Calculations on the elementary step CH3CH(CH3)CH(CH3)CH3* + * → CH3CH(CH3)C(CH3)CH3* + H* on Ru(10-11) with harmonic transition-state theory on rev-vdW-DF2 (remark: this method missed its lab check on barriers) yield a log10 of the forward rate constant in s⁻¹ at 200 °C of 5.2, a log10 of the forward rate constant in s⁻¹ at 300 °C of 6.4, a log10 of the forward rate constant in s⁻¹ at 400 °C of 7.3, a log10 of the reverse rate coefficient in s⁻¹ per surface site at 300 °C, for unit coverages of the reacting species of 5.3 and a log10 of the reaction probability per incident gas molecule at 300 °C of -2.9.
With harmonic transition-state theory on RPBE//rev-vdW-DF2, we obtain for breakdown of CHNC already adsorbed on rhodium (111) into CH* and CN* a log10 of the forward rate constant in s⁻¹ at 200 °C of 7.5, a log10 of the forward rate constant in s⁻¹ at 300 °C of 8.5, a log10 of the forward rate constant in s⁻¹ at 400 °C of 9.3 and a log10 of the reverse rate coefficient in s⁻¹ per surface site at 300 °C, for unit coverages of the reacting species of 1.3.
Calculations on the elementary step CH3CH2CH2CH2* + * → CH3CH2CH2CH* + H* on Mo(110) with harmonic transition-state theory on RPBE//rev-vdW-DF2 yield a log10 of the forward rate constant in s⁻¹ at 200 °C of 8.0, a log10 of the forward rate constant in s⁻¹ at 300 °C of 9.0, a log10 of the forward rate constant in s⁻¹ at 400 °C of 9.7 and a log10 of the reverse rate coefficient in s⁻¹ per surface site at 300 °C, for unit coverages of the reacting species of 5.5.
Calculations on the elementary step CHCHCHCCHO* + * → CHCHCHCCO* + H* on Cu(111) with harmonic transition-state theory on RPBE//rev-vdW-DF2 yield a log10 of the forward rate constant in s⁻¹ at 200 °C of 5.7, a log10 of the forward rate constant in s⁻¹ at 300 °C of 7.2, a log10 of the forward rate constant in s⁻¹ at 400 °C of 8.2 and a log10 of the reverse rate coefficient in s⁻¹ per surface site at 300 °C, for unit coverages of the reacting species of 9.7.
With harmonic transition-state theory on r2SCAN+rVV10//rev-vdW-DF2, we obtain for the reaction CH2OH* → CHOH* + H* on W(110) (remark: the same calculation in rev-vdW-DF2 missed its lab check on barriers) a log10 of the forward rate constant in s⁻¹ at 200 °C of 8.3, a log10 of the forward rate constant in s⁻¹ at 300 °C of 9.1, a log10 of the forward rate constant in s⁻¹ at 400 °C of 9.7 and a log10 of the reverse rate coefficient in s⁻¹ per surface site at 300 °C, for unit coverages of the reacting species of 4.2.
With harmonic transition-state theory on RPBE//rev-vdW-DF2, we obtain for the bond-breaking step that turns adsorbed Ti(NH3)Cl2 into adsorbed Ti(NH2)Cl2 plus hydrogen adatom on N/Ti-terminated TiN(100) a log10 of the forward rate constant in s⁻¹ at 200 °C of 3.8, a log10 of the forward rate constant in s⁻¹ at 300 °C of 5.2, a log10 of the forward rate constant in s⁻¹ at 400 °C of 6.2 and a log10 of the reverse rate coefficient in s⁻¹ per surface site at 300 °C, for unit coverages of the reacting species of 2.9.
Calculations on the reaction MoI* + H* → Mo* + HI* on Si-terminated Mo3Si(110) with harmonic transition-state theory on r2SCAN+rVV10//rev-vdW-DF2 (remark: the same calculation in rev-vdW-DF2 missed its lab check on barriers; probably too high; no saddle, and the path may rise further) yield a log10 of the forward rate constant in site⁻¹ s⁻¹ at 200 °C and unit coverages of -6.6, a log10 of the forward rate constant in site⁻¹ s⁻¹ at 300 °C and unit coverages of -2.9, a log10 of the forward rate constant in site⁻¹ s⁻¹ at 400 °C and unit coverages of -0.2 and a log10 of the reverse rate coefficient in s⁻¹ per surface site at 300 °C, for unit coverages of the reacting species of 12.6.
With harmonic transition-state theory on r2SCAN+rVV10//rev-vdW-DF2, we obtain for the elementary step CH3CNCH* + * → CH2CNCH* + H* on Ir(111) (remark: the same calculation in rev-vdW-DF2 missed its lab check on barriers) a log10 of the forward rate constant in s⁻¹ at 200 °C of 8.1, a log10 of the forward rate constant in s⁻¹ at 300 °C of 8.9, a log10 of the forward rate constant in s⁻¹ at 400 °C of 9.5 and a log10 of the reverse rate coefficient in s⁻¹ per surface site at 300 °C, for unit coverages of the reacting species of 7.3.